Task: estimate the r2SCAN+rVV10 result for a surface Ge atom (bonded to 3 Ge, and to N of the adsorbate; 0.4 Å below the adsorbate-free surface's top heavy atom; one of 3 alike) beside reacted Sn(NMe2)4 (split into C6H18N3Sn (on Ge) and C2H6N (on Ge)) on adsorbate-free Ge(100) with buckled Ge-Ge dimers in a p(2×2) arrangement (adsorbed at an areal density of 0.78/nm²) (remark: other products may be lower).
Answer: shortest Ge–Ge bond 2.47 Å, maximum Ge–Ge bond length 2.55 Å and length of the Ge-N bond to the adsorbed species 1.87 Å